Computed values

SnSSe (C2/m), sheet, 1 layer
functional: r2SCAN+D3(BJ)
cleavage energy: 0.3 J m⁻²

Sr2TeBr2 (No. 166), sheet, number of layers: 1
functional: SevenNet-l3i5+D3(BJ) (machine-learned potential)
cleavage energy: 0.2 J m⁻²